With PBEsol+D3, we obtain for an ultrathin sheet of BiSbTe2Se (remark: doubtful: it includes the strain energy of another functional's geometry) an E_mix (reference: BiSbTe3 and BiSbSe3 sheets of the same type) of 20.92 meV atom⁻¹.
Calculations on a sheet of Bi2Sb2TeSe5 with PBEsol+D3 (remark: doubtful: it includes the strain energy of another functional's geometry) yield an E_mix (reference: BiSbTe3 and BiSbSe3 sheets of the same type) of 26.80 meV atom⁻¹.